Computed values

When ZrNiBC (P4/nmm) is calculated with r2SCAN, the volume per atom is 10.7 Å^3/atom.
When LaZnPO (P4/nmm) is calculated with PBE, the net magnetic moment μ is 0.00 Bohr magnetons per atom.
When Mn2TiRuO6 (P-1) is calculated with r2SCAN+U, the volume per atom is 10.9 Å^3/atom.
We ran HSEsol on the cesium rubidium zinc phosphide Cs₂Rb₂ZnP₂ (R3̄m) and found that its computed Eg (direct) is 1.64 eV, its calculated density is 3.39 g/cm³ and its ΔE vs. competing phases is 0 meV/atom.
We ran r2SCAN+rVV10 on MnPdAs (F-43m) and found that its maximum on-site magnetic moment is 4.07 μB, its μ0M is 0.93 T, its magnitude of the spin polarization at the Fermi level is 50 % and its energy of the lowest non-ferromagnetic order relative to the ferromagnetic state is 117 meV per magnetic atom.
We ran r2SCAN on the manganese cobalt tin antimonide Mn₅Co₁₀Sn₂Sb₃ (C2/m) and found that its net magnetic moment μ is 1.40 Bohr magnetons per atom.
We ran PBE on the zirconium beryllium hydride Zr₂Be₄H₃ (P6̄m2) and found that its K0 is 134 GPa.
We ran PBE on Ba₂Cu₂Te₂Se (R3̄m) and found that its formation energy is -1.06 eV/atom.
When CsGeBr₃ (Amm2) is calculated with HSE06, the computed Eg (direct) is 1.51 eV.
We ran r2SCAN+D4 on YH2Cl (R-3m) and found that its volume per atom is 14.5 Å^3/atom.
We ran PBEsol+DMFT at 600 K with a fixed double counting, paramagnetic on intermetallic MnAu₂ (I4/mmm) (double counting: fixed, kelvin: 600) and found that its charge gap of the paramagnetic DMFT solution is 0.0 eV, its largest dynamically screened local magnetic moment along a single axis in the paramagnetic phase (DMFT) is 3.9 μB and its largest DMFT instantaneous local moment m_inst along the spin quantisation axis is 4.00 μB.
We ran r2SCAN+rVV10 on Cs₂MgI₂Br₂ (I4/mmm) and found that its formation energy is -1.77 eV/atom.
When the tantalum telluride TaTe₂ (R3̄m) is calculated with r2SCAN+rVV10, the net magnetic moment μ is 0.25 Bohr magnetons per atom.
When the sodium copper manganese oxide Na₄CuMn₅O₁₀ (P1̄) is calculated with r2SCAN, the net magnetic moment μ is 0.00 Bohr magnetons per atom.
When the calcium palladium gold arsenide CaPd₂AuAs (P4/nmm) is calculated with r2SCAN, the K0 is 103 GPa.
When the cesium radium uranium oxide Cs₄RaU₃O₁₂ (Fmm2) is calculated with r2SCAN, the net magnetic moment μ is 0.00 Bohr magnetons per atom.